Ag₂ZnSnS₄ [#7] / r2SCAN+rVV10 / shear modulus: 16 GPa / Young's modulus: 45 GPa
Lu₂Ir₃Al₉ [#63] / r²SCAN / shear modulus: 90 GPa / Young's modulus: 224 GPa
BaSrPt₂O₆ [#157] / r²SCAN / shear modulus: 39 GPa / Young's modulus: 100 GPa
SrLaPt₂ [#38] / r²SCAN / shear modulus: 26 GPa / Young's modulus: 68 GPa
PdV2O6 [C2/c] / r2SCAN+U+rVV10 / shear modulus: 21 GPa / Young's modulus: 56 GPa
HfN [#194] / PBEsol / shear modulus: 189 GPa / Young's modulus: 462 GPa [expt.: HfN (rock salt, Fm-3m): shear modulus = 174 GPa, Young's modulus = 498 GPa (orientation average from single-crystal elastic constants)]
CsRbSiTe3 [P-1] / PBEsol / shear modulus: 4 GPa / Young's modulus: 12 GPa
BaNi₂P₄ [#70] / r²SCAN / shear modulus: 60 GPa / Young's modulus: 151 GPa